Simulation summary

In on Al's site in Ni2Al3 (space group P-3m1) (the lowest of the inequivalent sites, rich limits set by the pure elements or spontaneous vacancies, ignoring other compounds) was studied in PBEsol on r2SCAN geometries (remark: not checked against measurements), where its dissolution energy of In from bulk In (Ni-rich) equals -0.11 eV and its dissolution energy of In from bulk In (Al-rich) equals 0.92 eV.

The bound Br–vacancy pair, with the vacancy on the Si site, in orthorhombic Ni₂Si (space group No. 62) (Br neighboring 10 Ni, incl. Si vacancy formation, μ_Br from HBr with H₂ as product, μ_Si from pure Si) was studied in PBEsol on rescaled r2SCAN geometries (remark: not checked against measurements), where its energy of solution ΔE_sol (ZPE not included) equals 4.73 eV and its energy of solution corrected for zero-point vibrations using r2SCAN frequencies equals 4.73 eV.

Interstitial Ta in NbSi2 (space group P6222) was studied in PBEsol on r2SCAN geometries (remark: not checked against measurements; it pushes an atom of Nb off its site), where its heat of solution of Ta from bulk tantalum equals 4.79 eV.

Within r2SCAN meta-GGA, a Sb_{Si} center in hexagonal Ti₅Si₃ (space group No. 193) (rich limits from the elemental reference phases or the onset of spontaneous vacancy formation, neglecting secondary compound phases) (remark: not checked against measurements) is found to have a dissolution energy of Sb from bulk Sb (Ti-rich) of -1.24 eV and a dissolution energy of Sb from bulk Sb (Si-rich) of 0.94 eV.

A Heᵢ center in cubic RuSi (space group No. 221) (lowest-energy site, He coordinated by 1 Si and 1 Ru, relative to He gas) was studied in PBEsol on rescaled r2SCAN geometries (remark: not checked against measurements), where its energy of solution ΔE_sol (ZPE not included) equals 5.92 eV and its energy of solution corrected for zero-point vibrations using r2SCAN frequencies equals 6.05 eV.

Within PBEsol on rescaled r2SCAN geometries, interstitial Cl in RuTi (space group Pm-3m) (most stable site, Cl next to 2 Ru and 4 Ti, Cl taken from Cl2 gas) (remark: not checked against measurements) is found to have an energy of solution ΔE_sol (ZPE not included) of 4.77 eV and an energy of solution corrected for zero-point vibrations using r2SCAN frequencies of 4.83 eV.

Within PBEsol on r2SCAN geometries, a Be_{B} center in hexagonal HfB₂ (space group No. 191) (remark: not checked against measurements; may not be converged with the cell's size) is found to have a solution energy of Be relative to bulk Be and bulk B of 0.84 eV.

an P atom inserted into amorphous Ti₃₇Al₂₇C₃₆ (largest interstitial voids as initial sites, relaxed, arithmetic mean over sites) was studied in PBEsol on r2SCAN geometries (remark: not checked against measurements; a learned potential made the glass; an estimate, as the glass settled further at some sites), where its heat of solution relative to bulk P equals -0.64 eV.

Within r2SCAN meta-GGA, an Zn atom inserted into amorphous MgSiO₃ (charge state 0, averaged over the lowest-energy site in each cell) (remark: not checked against measurements; a learned potential made the glass) is found to have a heat of solution relative to bulk Zn of 1.22 eV and a solution energy with a gas-phase Zn atom as reference of -0.26 eV.

A Be_{C} center in hexagonal AlTa₂C (space group No. 194) was studied in PBEsol on r2SCAN geometries (remark: not checked against measurements), where its defect formation energy of dissolved Be, carbon chemical potential from diamond, Be from its bulk equals 2.52 eV.

One He atom in amorphous As2Se3 (at one cell's lowest site, centred 3.27 Å from the nearest atom of the undisturbed glass, closest contact He to Se 3.38 Å) was studied in rev-vdW-DF2 on r2SCAN+rVV10 geometries (remark: not checked against measurements; a learned potential made the glass), where its incorporation energy E_inc (free-gas reference, negative means bound) equals -0.02 eV.

Within PBEsol on r2SCAN geometries, a Sb_{Zr} center in orthorhombic ZrSi₂ (space group No. 63) (rich limits from the elemental reference phases or the onset of spontaneous vacancy formation, neglecting secondary compound phases) (remark: not checked against measurements) is found to have a dissolution energy of Sb from bulk Sb (Zr-rich) of 5.19 eV and a dissolution energy of Sb from bulk Sb (Si-rich) of 2.91 eV.

Within HSE06 on r2SCAN geometries, interstitially incorporated Ca in H-containing amorphous SiOCN (11% H) (total charge +2, EF halfway between the band edges, sample mean over cells with the metal at each cell's lowest-energy site) (remark: not checked against measurements; the glass is a bond-switching model) is found to have a solution energy with a gas-phase Ca atom as reference of -3.25 eV.

Within PBEsol on rescaled r2SCAN geometries, the F–vacancy complex in cubic Pd (space group No. 225) (F coordinated by 12 Pd, vacancy formation energy included, F referenced to gas-phase F₂) (remark: not checked against measurements; run without spin, though r2SCAN would give the crystal moments) is found to have an energy of solution ΔE_sol (ZPE not included) of 0.39 eV and an energy of solution corrected for zero-point vibrations using r2SCAN frequencies of 0.37 eV.

Within PBEsol on r2SCAN geometries, a Na_{Si} center in orthorhombic RhSi (space group No. 62) (rich limits from the elemental reference phases or the onset of spontaneous vacancy formation, neglecting secondary compound phases) (remark: not checked against measurements) is found to have a dissolution energy of Na from bulk Na (Rh-rich) of 1.83 eV and a dissolution energy of Na from bulk Na (Si-rich) of 3.60 eV.

Within PBEsol on r2SCAN geometries, a Mo_{Si} center in orthorhombic IrSi (space group No. 62) (remark: not checked against measurements) is found to have a solution energy of Mo relative to bulk Mo and bulk Si of 2.77 eV.